First-principles data

compound & case & theory & remark & activation energy of diffusion [eV] \\
\hline
added chlorine atom in amorphous Ti$_{35}$Si$_{22}$N$_{43}$ & in one cell, at the highest saddle of the easiest endless path, with nearby atoms Si 2.52, Ti 2.54, N 2.60, Si 2.61, Ti 2.61, Ti 2.62, N 2.64, N 2.81, N 2.87, Ti 3.02 Å away, without zero-point energy & RPBE on rescaled r2SCAN geometries & not checked against measurements; the glass itself settled at a site, which makes this unsure; a most stable site has a host atom moved to another place, and a lower one may have been missed; the chain of hops may not join up in DFT; for H in metallic glasses such barriers are mostly above the measured ones; a learned potential made the glass & 2.64 \\